Calculated properties

1. ML ZrSe$_{2}$/ML Ga$_{2}$Se$_{3}$ vdW heterostructure (Ga$_{2}$Se$_{3}$ in the polar α-In$_{2}$Se$_{3}$ phase), (1×1)/(1×1) heterostructure, polar layer lattice-matched by strain and polarized away from the ZrSe$_{2}$ on its six-coordinate side: rev-vdW-DF2 (remark: not checked against measurements) interlayer binding energy per unit area 19.83 meV/Å², vertical separation between the closest atomic planes of neighboring layers 3.000 Å
2. a stack of α-In2Se3-type Ga2Se3 (fourfold side up), α-In2Se3-type Ga2Se3 (fourfold side down) and α-In2Se3-type Ga2Se3 (fourfold side down) (bottom to top) in AcBbA BcCaB CaAbC stacking, sites lettered from the bottom, anions in capitals: DFT (LDA) (remark: not checked against measurements; rough, as the gap is nearly or fully closed; the LDA lacks long-range dispersion) binding energy per pair of adjacent layers 9.81 meV/Å²
3. an antiparallel bilayer of PtSe2 on GaSe sliding from AbbA BaC to AbbA CbA stacking, sites lettered from the bottom, anions in capitals, strained to a common lattice: DFT (LDA) (remark: not checked against measurements; the LDA lacks long-range dispersion) interlayer binding energy (in AbbA CbA stacking) 11.50 meV/Å²
4. a 5-layer stack of MoS2 in AbA CaC AbA BaB AcA stacking, sites lettered from the bottom, anions in capitals: DFT (LDA) (remark: not checked against measurements; the LDA lacks long-range dispersion) binding energy per pair of adjacent layers 12.65 meV/Å²
5. monolayer BN on a polar monolayer of α-In2Se3-type Al2Se3, √7×√7 on √3×√3 cells, rotated by 11°, the polar layer strained to fit, the polar layer's dipole away from BN, which lies on its sixfold side: optB86b-vdW (remark: not checked against measurements) interlayer binding energy per unit area 18.42 meV/Å², vertical separation between the closest atomic planes of neighboring layers 3.450 Å, voltage of the top-side vacuum with respect to the bottom-side vacuum -1.536 V
6. a 5-layer stack of H-MoTe2 in AbA CaC AbA CaC AbA stacking, sites lettered from the bottom, anions in capitals: r2SCAN+rVV10 (remark: not checked against measurements) binding energy per pair of adjacent layers 21.63 meV/Å², electrostatic potential difference (vacuum above minus vacuum below) 0.0 mV, perpendicular 2D polarization P$_{⊥}$ (positive from bottom to top) 0.000 pC/m
7. stack of α-In2Se3 (fourfold side down), α-In2Se3 (fourfold side down) and α-In2Se3 (fourfold side up) (bottom to top) in AbBcA CbBaC AcBbA stacking, stacking listed bottom to top, anions in uppercase: rev-vdW-DF2 (remark: not checked against measurements; rough, as the gap is nearly or fully closed) binding energy per pair of adjacent layers 16.80 meV/Å², electrostatic potential difference (vacuum above minus vacuum below) -690.6 mV, perpendicular 2D polarization P$_{⊥}$ (positive from bottom to top) -6.115 pC/m
8. a bilayer of H-WSTe (S-W-Te from the bottom) on WSe2 sliding from AbA BcB to AbA CaC stacking, sites lettered from the bottom, anions in capitals, strained to a common lattice: rev-vdW-DF2 (remark: not checked against measurements; sensitive to the choice of valence shells) interlayer binding energy (in AbA BcB stacking) 23.11 meV/Å², sliding barrier (out of AbA BcB stacking) 22.13 meV per unit cell, sliding barrier per area (out of AbA BcB stacking) 2.315 meV/Å², E$_{barrier}$ for sliding from AbA CaC 13.77 meV per unit cell, peak interlayer shear stress (out of AbA BcB stacking) 580 MPa
9. parallel BN bilayer along the Ab Bc → Ab Ca sliding path, with -1% biaxial strain applied, stacking notation starts at the bottom, capitals mark anions: DFT (LDA) (remark: not checked against measurements; the LDA lacks long-range dispersion) interlayer binding energy per unit area 10.37 meV/Å²
10. bilayer of H-MoSTe (Te-Mo-S from the bottom) on WSe2 sliding from AbA BcB to AbA CaC stacking, stacking sequence read from the bottom up, capital letters denote anions, lattice-matched by strain: optB86b-vdW (remark: not checked against measurements; sensitive to the choice of valence shells) interlayer binding energy E$_{b}$ (AbA CaC stacking) 25.04 meV/Å², E$_{barrier}$ for sliding from AbA CaC 18.43 meV per unit cell, sliding barrier per unit area E$_{b}$/A from AbA CaC stacking 1.934 meV/Å², sliding barrier (out of AbA BcB stacking) 12.13 meV per unit cell, maximum interlayer shear stress τ$_{max}$ (from AbA CaC stacking) 487 MPa
11. bilayer of WSSe (Se-W-S from the bottom) on WSe2 sliding from AbA BcB to AbA CaC stacking, stacking sequence read from the bottom up, capital letters denote anions, lattice-matched by strain: DFT (LDA) (remark: not checked against measurements; the LDA lacks long-range dispersion) interlayer binding energy E$_{b}$ (AbA CaC stacking) 12.28 meV/Å²
12. ML GaSe/ML Ga$_{2}$Se$_{3}$ vdW heterostructure (Ga$_{2}$Se$_{3}$ in the polar α-In$_{2}$Se$_{3}$ phase), (1×1)/(1×1) heterostructure, polar layer lattice-matched by strain and polarized away from the GaSe on its six-coordinate side: rev-vdW-DF2 (remark: not checked against measurements) interlayer binding energy per unit area 17.01 meV/Å², vertical separation between the closest atomic planes of neighboring layers 3.110 Å, voltage of the top-side vacuum with respect to the bottom-side vacuum -1.007 V
13. antiparallel heterobilayer of SnS$_{2}$ on ZrS$_{2}$ undergoing interlayer sliding from AbC AcB to AbC BaC, stacking sequence read from the bottom up, capital letters denote anions, lattice-matched by strain: rev-vdW-DF2 (remark: not checked against measurements; sensitive to the choice of valence shells) interlayer binding energy (in AbC AcB stacking) 18.05 meV/Å², sliding barrier (out of AbC AcB stacking) 21.95 meV per unit cell, sliding barrier per area (out of AbC AcB stacking) 1.885 meV/Å², sliding barrier (out of AbC BaC stacking) 7.77 meV per unit cell, peak interlayer shear stress (out of AbC AcB stacking) 397 MPa
14. 3-layer stack of GaS in AbbA BaaB AbbA stacking, stacking listed bottom to top, anions in uppercase: r2SCAN+rVV10 (remark: not checked against measurements) binding energy per pair of adjacent layers 15.52 meV/Å², electrostatic potential difference (vacuum above minus vacuum below) 0.0 mV, perpendicular 2D polarization P$_{⊥}$ (positive from bottom to top) 0.000 pC/m
15. 5-layer WS$_{2}$ slab with the stacking sequence AbA-BaB-AcA-BaB-AbA, stacking listed bottom to top, anions in uppercase: r2SCAN+rVV10 (remark: not checked against measurements) binding energy per pair of adjacent layers 22.52 meV/Å², electrostatic potential difference (vacuum above minus vacuum below) 0.0 mV, perpendicular 2D polarization P$_{⊥}$ (positive from bottom to top) 0.000 pC/m
16. a 4-layer stack of WSe2 in AbA CaC AcA CbC stacking, sites lettered from the bottom, anions in capitals: DFT (LDA) (remark: not checked against measurements; the LDA lacks long-range dispersion) binding energy per pair of adjacent layers 12.77 meV/Å²
17. MoS$_{2}$ monolayer on a polar CuGaP$_{2}$Se$_{6}$ monolayer, MoS$_{2}$ (2×2) on the copper side of the polar monolayer (1×1), the latter strained to match and polarized toward the interface: optB86b-vdW (remark: not checked against measurements) interlayer binding energy per unit area 21.95 meV/Å², vertical separation between the closest atomic planes of neighboring layers 3.290 Å, voltage of the top-side vacuum with respect to the bottom-side vacuum 0.176 V
18. monolayer H-MoTe2 on a polar monolayer of α-In2Se3, 2×2 on √3×√3 cells, rotated by 30°, the polar layer strained to fit, the polar layer's dipole away from H-MoTe2, which lies on its sixfold side: r2SCAN+rVV10 (remark: not checked against measurements; rough, as the gap is nearly or fully closed) interlayer binding energy per unit area 15.58 meV/Å², vertical separation between the closest atomic planes of neighboring layers 3.610 Å, electron transfer from the polar layer to H-MoTe2 -10.96 ×10¹² cm⁻²
19. one layer of GaS placed on one layer of In$_{2}$Se$_{3}$ in its polar α phase, cells: 2×2 on √3×√3, twist: 30°, polar layer: strained to match, dipole away from GaS, sixfold side at the interface: rev-vdW-DF2 (remark: not checked against measurements) interlayer binding energy per unit area 12.82 meV/Å², vertical separation between the closest atomic planes of neighboring layers 3.340 Å, voltage of the top-side vacuum with respect to the bottom-side vacuum -0.965 V
20. a parallel bilayer of PtS2 on HfS2 sliding from AbC AbC to AbC BcA stacking, sites lettered from the bottom, anions in capitals, strained to a common lattice: rev-vdW-DF2 (remark: not checked against measurements; sensitive to the choice of valence shells) interlayer binding energy (in AbC AbC stacking) 20.40 meV/Å², sliding barrier (out of AbC AbC stacking) 35.07 meV per unit cell, sliding barrier per area (out of AbC AbC stacking) 3.160 meV/Å², sliding barrier (out of AbC BcA stacking) 5.91 meV per unit cell, peak interlayer shear stress (out of AbC AbC stacking) 660 MPa
21. bilayer ZrSe$_{2}$ in antiparallel alignment as it slides from the AbC AcB to the AbC BaC configuration, with -4% biaxial strain applied, stacking notation starts at the bottom, capitals mark anions: optB86b-vdW (remark: not checked against measurements; rough, as the gap is nearly or fully closed; sensitive to the choice of valence shells) interlayer binding energy per unit area 23.71 meV/Å², interlayer slip barrier 11.98 meV per unit cell, energy barrier per unit area for interlayer sliding 1.060 meV/Å², maximum interlayer shear stress 254 MPa
22. 3-layer stack of WSi2N4 in AbBcBbA BcCaCcB AbBcBbA stacking, stacking listed bottom to top, anions in uppercase: r2SCAN+rVV10 (remark: not checked against measurements) binding energy per pair of adjacent layers 27.52 meV/Å², electrostatic potential difference (vacuum above minus vacuum below) 0.0 mV, perpendicular 2D polarization P$_{⊥}$ (positive from bottom to top) 0.000 pC/m
23. 4-layer stack of InSe in AbbA CaaC BccB CbbC stacking, stacking listed bottom to top, anions in uppercase: r2SCAN+rVV10 (remark: not checked against measurements) binding energy per pair of adjacent layers 14.86 meV/Å², electrostatic potential difference (vacuum above minus vacuum below) 0.9 mV, perpendicular 2D polarization P$_{⊥}$ (positive from bottom to top) 0.008 pC/m
24. monolayer MoS2 on a polar monolayer of α-In2Se3-type Ga2S3, 2×2 on √3×√3 cells, rotated by 30°, the polar layer strained to fit, the polar layer's dipole towards MoS2, which lies on its fourfold side: optB86b-vdW (remark: not checked against measurements) interlayer binding energy per unit area 18.30 meV/Å², vertical separation between the closest atomic planes of neighboring layers 3.360 Å, voltage of the top-side vacuum with respect to the bottom-side vacuum 1.303 V